DFT results

1. Hf2RhPd2Si2 (Pbam, orthorhombic): PBE modulus of rigidity 83.8 GPa, Young's modulus 217 GPa
2. Zr2NiZnB2 (Amm2, orthorhombic): r2SCAN modulus of rigidity 92 GPa, Young's modulus 234 GPa
3. Nd2Os3Si3 (P4/nmm, tetragonal), without spin polarization: r2SCAN modulus of rigidity 68.3 GPa, Young's modulus 170 GPa
4. SrLuCuS3 (Cmcm, orthorhombic): r2SCAN modulus of rigidity 25 GPa, Young's modulus 65 GPa